DFT results

Pb4Sn2Mg2Te3S5 (space group P1) | DFT-PBEsol | energy of mixing from Pb2SnMgTe4 and Pb2SnMgS4 in the C2/m structure 60.34 meV/atom
Ti3Nb2W2N7 (space group P3m1), Pb substituting for W (site 2 of 2), 25% Pb | DFT (r2SCAN) | density of states within about 0.4 eV of the Fermi level 0.374 states/eV per atom
UHg2 intermetallic (space group P6/mmm) | optB86b-vdW+SOC | density of states within about 0.2 eV of the Fermi level 1.538 states/eV per atom | largest spin moment on one atom 2.736 μB | largest orbital moment on one atom, in size 1.937 μB
L12 TaCo3 (space group Pm-3m) | DFT-PBEsol | density of states within about 0.4 eV of the Fermi level 1.090 states/eV per atom
Ba2ZrPdO6 (space group Fm-3m) | PBE0 | calculated widest gap near the Fermi level 3.541 eV | calculated gap between filled and empty levels 3.541 eV
WReS3Se (space group Cm), two-dimensional structure, number of layers: 2 | DFT (LDA) (remark: doubtful) | work function 4.22 eV
ilmenite-type zinc metasilicate (space group R-3), W(Si) center, 1 out of 8 | HLE16 | net spin moment of the cell 1.999 μB | largest spin moment on one atom 1.822 μB
hafnium carbide (Hf4C3) (space group R-3m), (11-20) surface plane, 8.2 Å slab | DFT (LDA) | work function 3.23 eV
calcium mercury iodide (Ca2HgI4) (space group R-3m), V(Ca)^× center, 28-atom host supercell | hybrid DFT (HSE06) (remark: doubtful) | calculated widest gap near the Fermi level 1.711 eV
Cd2HgSeTe2 (space group P3m1), Hg(Cd)^× center (next to 4 Te), 36-atom host supercell | hybrid DFT (HSE06) | calculated widest gap near the Fermi level 0.459 eV | calculated gap between filled and empty levels 0.459 eV
Ti2Pt2Pd intermetallic (space group P4/mbm), (100) surface plane, 3.6 Å slab | DFT (r2SCAN) | mean distance to the nearest neighbour 2.633 Å | distance between the film's outermost nuclei 3.210 Å | shortest distance between two atoms 2.625 Å
V5W2Cr intermetallic (space group I4/mmm), Mo(Cr) center, 1 out of 4 | DFT (r2SCAN) | substitution energy -0.50 eV